DFT results

Within GGA-PBEsol, Pb7SSe5Te in R3m (remark: doubtful: the gap is so narrow that the bands may be inverted) is found to have an electron effective mass m* of 0.11 m_0.

Within r²SCAN, Sc3IrO6 (scandium iridium oxide) in R-3 ((0001) plane strained biaxially by +1%) (remark: doubtful) is found to have an electron effective mass m* of 2.53 m_0.

2H-BaNiO3 in P63/mmc was studied in r²SCAN, where its electron effective mass m* equals 1.48 m_0.

Within rev-vdW-DF2, LaZrNO2 in I212121 is found to have an electron effective mass m* of 0.60 m_0.

C12H16NiO2S8 in P-1 (P = 4 GPa) was studied in r2SCAN+D3(BJ) (remark: doubtful), where its electron effective mass m* equals 1.61 m_0.

Mg8TiSi3O16 in Pm was studied in SOGGA, where its electron effective mass m* equals 0.64 m_0.

SnSi2O6 in C222 ((001) plane strained biaxially by -2.4%) was studied in rev-vdW-DF2, where its electron effective mass m* equals 0.59 m_0.

Within LDA, BaSrY2O5 (barium strontium yttrium oxide) in P-1 (P-1 ordering, 100% unlike pairs) is found to have an electron effective mass m* of 0.69 m_0.